{"formula": "gaseous CoCl2", "case": "at 10 Pa with 100 Pa N2 as the bath gas", "xc": "unimolecular rate theory on ωB97M-V//PBE0-D3(BJ)", "remark": "this method missed its lab check on main-group rates; faster routes may be missing", "upper bound on the total one-step unimolecular decomposition rate constant, as log10(k/s⁻¹), at 100 °C": -48.6, "upper bound on the total one-step unimolecular decomposition rate constant, as log10(k/s⁻¹), at 200 °C": -34.8, "upper bound on the total one-step unimolecular decomposition rate constant, as log10(k/s⁻¹), at 300 °C": -26.0, "upper bound on the total one-step unimolecular decomposition rate constant, as log10(k/s⁻¹), at 400 °C": -20.5}
{"formula": "a free-standing (001) film of 6 cation layers cut from monoclinic (P21/c) ZrO2", "case": "with 4 H2O taken up on each face per 27 Å² cell", "xc": "r2SCAN+rVV10", "remark": "this method missed its lab check", "surface energy per unit area (mean of both faces, relative to the crystal and free H2O at 0 K) [J/m^2]": -1.04, "average adsorption energy E_ads per H2O molecule, referenced to the clean slab (negative if favourable) [eV]": -1.200}
{"formula": "gaseous RuCp2", "case": "name: bis(cyclopentadienyl)ruthenium", "xc": "ωB97M-V//ωB97X-D3(BJ)", "remark": "not checked against measurements", "adiabatic ionization energy (AIE) [eV]": 7.14}
{"formula": "hydrogen-covered silicon (111) surface", "case": "reaction GeH4(g) + H* → GeH3* + H2(g) (exchange with a surface group; the molecule's Ge atom gives one of its own H atoms to the leaving group, and takes the surface's) at a surface Si atom, A = 1.15 nm² per surface cell", "xc": "r2SCAN+rVV10", "interatomic distance of the newly created Ge-Si bond in the reaction product [Å]": 2.38, "interatomic distance of the newly created Ge-H bond in the reaction product [Å]": 1.53}